Calculated properties

With r²SCAN+rVV10, we obtain for the reaction Si-H* + BCl3 → Si-BCl2* + HCl on Si(110) at 1 ML H coverage (one H on every top-layer Si) (surface cell area 1.25 nm²) a d_TS(H–Cl) of the bond formed in the reaction of 1.56 Å, a d_TS(B–Si) of the bond formed in the reaction of 2.20 Å, a d_TS(Si–H) of the bond cleaved in the reaction of 1.99 Å and a lower limit on the imaginary-mode wavenumber at the TS of 739 cm-1.

Calculations on the reaction Cl* + H* → HCl(g) (recombinative desorption; both atoms leave one Ge atom) with both atoms from the first of two neighbouring top atoms that aren't dimerised (GeH-Cl and GeH-H) on otherwise H-covered Ge(001)-2×1 at ε∥ = +1.5% (2.64 nm² supercell) with r²SCAN+rVV10 yield a transition-state interatomic distance of the H–Cl bond made in the reaction of 1.56 Å, a TS bond length of the Ge–H bond that is cleaved of 1.72 Å, a TS bond length of the Ge–Cl bond that is cleaved of 2.67 Å and a lower bound on ν‡ (imaginary mode, absolute value) of 661 cm-1.